DFT results

| Formula | Symmetry | System | Method | Remark | Result |
|---|---|---|---|---|---|
| K2MgCoH6 | P-3m1 | at 5 GPa | r2SCAN meta-GGA | - | change in volume -15.18 % |
| Hf7Rh6 | R-3m | on the lattice of Ta7Rh6 | r2SCAN meta-GGA | - | mean distance to the nearest neighbour 2.663 Å; mean distance from the Hf site to its first shell of neighbours 2.956 Å |
| Ga2PSb | P3m1 | P3m1 order with 25% unlike pairs | r2SCAN meta-GGA | - | lattice constant a 4.087 Å; lattice constant c 13.49 Å; density 4.971 g/cm³; mean distance to the nearest neighbour 2.458 Å |
| Na2H4InO4Cl | P4/nmm, #129 | - | DFT (PBEsol) | without LO-TO splitting | highest zone-center phonon 3493 cm-1 |
| paraelectric thiourea (CH4N2S) | - | ε_[001] = +2.4%, uniaxial | HSE06+BSE | - | binding energy of the lowest direct exciton 1.550 eV; energy of the lowest bright exciton 3.718 eV; refractive index at 589 nm with excitons 1.969 |
| In4SSeTe4 | Cm | - | optB88-vdW | - | volume 30.5 Å³/atom |
| GaInPSb | P-4m2, #115 | - | PET-MAD-S 1.6 (machine-learned potential) | - | formation energy -0.26 eV/atom |
| PdCoTi6 | Pm-3, #200 | - | r2SCAN meta-GGA | - | formation energy -0.20 eV/atom |
| CdHg3Te4 | I-42m | - | DFT (PBEsol) | - | volume 34.4 Å³/atom |
| AlInGa2PSb3 | P1 | P1 order with 50% unlike pairs | r2SCAN meta-GGA | - | volume 28.2 Å³/atom |
| BaSc2FeO6 | R-3 | +0.75% shear strain between [0001] and [1-100] | DFT (PBEsol) | - | magnetic moment 0.20 μB/atom |
| Al4B2As5Sb | P3m1, #156 | - | r2SCAN meta-GGA | - | density 4.156 g/cm³; mean distance to the nearest neighbour 2.303 Å; lattice constant a 3.872 Å; lattice constant c 19.26 Å; mean distance from the Al site to its 4 nearest neighbours 2.454 Å |
| CdBH5 | C2/c, #15 | (001)-plane biaxial strain: -1% | DFT-LDA | - | hole mass (harmonic mean over directions) 0.978 m_e |
| BaAg2Ga | R-3m | - | HSE06 hybrid DFT | doubtful: it includes the strain energy of another functional's geometry | formation energy -0.26 eV/atom |
| Al4GaIn3SbAs7 | Pm, #6 | (100)-plane biaxial strain: +3.6% | PET-OMat-S (machine-learned potential) | - | volume 27.7 Å³/atom |
| TaLaBa2O6 | R-3, #148 | - | DD-r2SCANH | - | theoretical band gap 5.93 eV |
| ZnMgSe2 | R3m, #160 | (10-10)-plane biaxial strain: +0.8% | DFT (PBEsol) | - | volume 24.4 Å³/atom |
| Mn3Si | Pm-3n | - | DFT (PBEsol) | - | magnetic moment 0.39 μB/atom |
| C6H28N6S6Si2 | P-1, #2 | - | mBEEF | - | electron effective mass 2.00 m_e |
| Ni3PdZr3As4 | Pm, #6 | - | r2SCAN meta-GGA | - | lattice constant a 6.513 Å; lattice constant b 3.856 Å; lattice constant c 7.276 Å; density 7.780 g/cm³; mean distance to the nearest neighbour 2.483 Å; β of the conventional cell 91.42 ° |
| In2Ca2SrAs4 | P1, #1 | P1-type ordering | B3PW91 | - | theoretical band gap 1.17 eV |
| SnCo2Hf | P42/mmc, #131 | ↑↓↑↓ spin stacking of (100) planes | DFT (PBEsol) | - | theoretical band gap 0.00 eV |
| CuScS2O8 | C2/m, #12 | - | r2SCAN meta-GGA | doubtful | hole mass (harmonic mean over directions) 7.978 m_e |
| Tl2ScYS4 | P2/m, #10 | - | HSE06 hybrid DFT | - | volume 24.8 Å³/atom |